DFT results

| Formula | Symmetry | System | Functional | Remark | Result |
|---|---|---|---|---|---|
| Cu1 O4 Sn3 | - | 2D form | GGA-PBEsol | - | DOS near EF (about ±0.4 eV) 0.133 states/eV per atom |
| LaAuSn | F-43m | (110) surface, 12.2 Å film | DFT-LDA | doubtful: it includes the strain energy of another functional's geometry | surface energy γ 1.26 J/m² |
| tetragonal Ir4 Ni1 W5 | #123 | (110)-oriented surface, 7.7 Å thick layer | SOGGA | - | electron work function 4.80 eV |
| rhombohedral Al1 V3 Zr2 | #166 | substitutional silicon impurity at the aluminum site, 1 in every 4 substituted | r²SCAN | - | DOS near EF (about ±0.4 eV) 1.434 states/eV per atom |
| rhombohedral N1 Y5 | #166 | (11-20)-oriented surface, 3.5 Å thick layer | v2-sregTM | - | DOS near EF (about ±0.2 eV) 1.679 states/eV per atom |
| tetragonal Co1 Ni5 Ru6 Ti2 W2 | #121 | - | PET-OMat-S (machine-learned potential) | - | ΔEf -0.21 eV atom⁻¹ |
| hexagonal Ga1 Ir1 V1 | #189 | (10-10)-oriented surface, 12.4 Å thick layer | r²SCAN+rVV10 | doubtful: the cells may be in different spin or electronic states, so their differences needn't come from the stated change | surface energy γ 2.84 J/m² |
| Ca4GeSe5 | I4 | neutral Ge-on-Ca antisite, 30-atom cell, from the pure elements | vdW-DF3-opt2 | doubtful: it includes the strain energy of another functional's geometry | defect formation enthalpy ΔHf 3.99 eV |
| trigonal Ir3 Mg2 Sb1 | #164 | (10-10)-oriented surface, 11.5 Å thick layer | GGA-PBEsol | - | DOS near EF (about ±0.2 eV) 0.382 states/eV per atom |
| tetragonal Pt1 Ta1 | #123 | (110)-oriented surface, 13.8 Å thick layer | r²SCAN | - | electron work function 4.51 eV |
| cubic Ag1 Pt7 | #225 | - | revTPSS | - | DOS near EF (about ±0.4 eV) 1.180 states/eV per atom |
| trigonal At3 K1 Rb2 | #164 | neutral missing astatine atom (next to 3 K and 3 Rb), simulation box of 24 atoms | DD-RSH-CAM | - | calculated largest spacing between adjacent energy levels near the Fermi level 3.471 eV; calculated HOMO-LUMO gap 1.205 eV; total spin moment ms of the cell 0.999 μ_B; largest local magnetic moment (spin contribution) 0.009 μ_B |
| MgZn2-type Mg2Eu | - | (10-10)-oriented surface, 10.8 Å thick layer | GGA-PBEsol | - | electron work function 2.99 eV |
| trigonal Al3 As4 In3 P2 | #156 | substitutional germanium impurity at the phosphorus site (next to 4 Al), 1 in every 6 substituted | r²SCAN | doubtful: the moment doesn't fit the electron count, so bands are partly filled on this k-mesh | calculated largest spacing between adjacent energy levels near the Fermi level 1.113 eV; calculated HOMO-LUMO gap 0.000 eV |
| monoclinic Al1 La1 Ni1 | #14 | substitutional zinc impurity at the aluminum site, 1 in every 8 substituted | vdW-DF-C09 | - | DOS near EF (about ±0.4 eV) 0.635 states/eV per atom |
| monoclinic S3 Sc2 | #15 | (010)-oriented surface, 10.8 Å thick layer | WC | - | E_vac − E_CBM 4.21 eV |